First-principles data

cubic intermetallic TiNiPtIn (F-43m, cubic); DFT-r2SCAN; permittivity at 633 nm (ε1): 5.5; permittivity at 633 nm (ε2): 23
trigonal barium indium germanide (BaIn2Ge2) (P-3m1, trigonal); DFT-HSE06; calculated band gap: 0.00 eV